Calculated properties

Q: What does r²SCAN give for trigonal KBaTa₂S₆ [P3̄, no. 147]?
A: The E_form is -1.55 eV atom⁻¹.

Task: estimate the GGA-PBE result for Zr2Ir7Ge [I4/mmm].
Answer: net spin moment 0.00 μB/atom

Q: What does r²SCAN give for L21 ScCu₂In?
A: The G-modulus is 52 GPa and the Young's modulus is 135 GPa.

Task: estimate the r2SCAN+U result for CoGe(BO3)2 [R-3].
Answer: theoretical smallest direct gap 3.82 eV